Simulation summary

Compound; Symmetry; Case; Theory; Result
C₁₀H₁₄O₄Pt; P-1, #2; -; DFT (LDA); calculated lowest direct bandgap 2.423 eV
MoP2; Cmc21; at 6 GPa; DFT-r2SCAN; "largest Mo–ligand distance in the first coordination shell 2.477 angstrom; volume change -3.072 %"